Computed values

rock-salt SrO (Fm-3m) by revPBE+D3(BJ) => calculated smallest direct gap 3.579 eV [experimental value: smallest direct gap = 5.79 eV (NaCl structure, 2 K, at X)]
zinc-blende ZnS (F-43m, no. 216), (001) biaxial strain, ε = +3% by HSE06@PBE => calculated smallest direct gap 3.125 eV [experimental value: unstrained ZnS (cubic, F-43m): band gap = 3.68 eV (298 K)]
Na3OCl (Pm-3m, no. 221), (001) biaxial strain, ε = +0.5% by HSE06@PBE => calculated smallest direct gap 3.695 eV
MgCdSe2 (P3m1, no. 156) by GGA-PBEsol => calculated smallest direct gap 1.295 eV
In2AlN3 (P-3m1) by GGA-PBE => calculated smallest direct gap 0.982 eV
cuprite (cuprous oxide), at p = 8 GPa by HSE => calculated smallest direct gap 2.223 eV [experimental value: Cu2O (Pn-3m) at ambient pressure: band gap = 2.17 eV (300 K, direct)]
BaBr2 (Pnma), on the lattice of BaCl2 by GGA-PBEsol => calculated smallest direct gap 3.742 eV
thortveitite (Sc2Si2O7) (C2/m) by LDA => calculated smallest direct gap 4.640 eV